DFT results

CuMg$_{3}$O$_{4}$ in R$\bar{3}$m (on the lattice of CdMg3O4) was studied in vdW-DF-C09, where its DOS within ~0.2 eV of E$_{F}$ equals 0.516 states/eV per atom, its spin polarisation in the vicinity of the Fermi level equals -99.94 % and its maximum site-projected spin moment equals 0.570 μB.